According to DFT-PBEsol, rhombohedral Al4PAs3 (space group R3m) (+2% (0001) biaxial strain) has a strain-induced change in total energy of 8.735 meV/atom and an average in-plane stress (tensile positive) of 3.100 GPa. According to PET-OMAD-S (machine-learned potential), orthorhombic In3Ga2As5 (space group Imm2) has a bulk elastic modulus of 56 GPa. At the DFT-r2SCAN level, tetragonal Sc4ZrTiIn6 (space group I4/mmm) shows a degree of spin polarisation around E_F of 18.47 % and a highest spin magnetic moment among all atomic sites of 1.034 Bohr magnetons. At the MACE-MPA-0+D3(BJ) (machine-learned potential) level, tetragonal GdVO4 (space group P4/nbm) (ε_[110] = -2%, uniaxial) shows a strain-induced change in total energy of 2.117 meV/atom and a σ_uniaxial (tensile > 0) of -2.767 GPa.